Calculated properties

r2SCAN meta-GGA run on Sc4P2SeS (C2/c) finished: average distance between Se and its 6 nearest neighbours = 2.760 Å, average distance between S and its 6 nearest neighbours = 2.685 Å
r2SCAN meta-GGA run on Zr3Te2Se (Cmcm, No. 63) finished: average distance between Se and its 6 nearest neighbours = 2.801 Å